Task: estimate the LC-ωPBE-D3(BJ)/SMD//B3LYP-D4 result for the Sn–O bond-breaking reaction of HCl with the Sn(CH3)2(OH)-OSn(OH)2CH3 cluster (Sn-oxo photoresist model) in water (route starting with metal binding of the new group, in 1 M pre-associated etchant with 3 extra explicit solvent waters) (remark: this method missed its lab check; includes the metal's uptake of water; the metal may hold too few waters; forms with a further bridge, which can be much lower, were left out).
Answer: ΔG_RC relative to isolated reactants (T = 25 °C) -47.8 kJ mol⁻¹, G_rel of the intermediate after coordination of a new non-water ligand to the metal and before bond cleavage (25 °C, reference: separated reactants) -49.5 kJ mol⁻¹ and G(product complex) − G(separated reactants) at 25 °C -42.0 kJ mol⁻¹

Task: estimate the binary-encounter-Bethe (BEB) theory on G0W0 levels//ωB97X-D3(BJ) result for gaseous Ir(N2) (name: (dinitrogen)iridium) (remark: not checked against measurements).
Answer: electron-impact total ionization cross section (TICS) at 50 eV 10.9 Å², electron-impact total ionization cross section (TICS) at 70 eV 11.3 Å², electron-impact total ionization cross section (TICS) at 100 eV 10.9 Å², electron-impact total ionization cross section (TICS) at 200 eV 8.74 Å², electron-impact total ionization cross section (TICS) at 500 eV 5.20 Å² and electron-impact total ionization cross section (TICS) at 1000 eV 3.17 Å²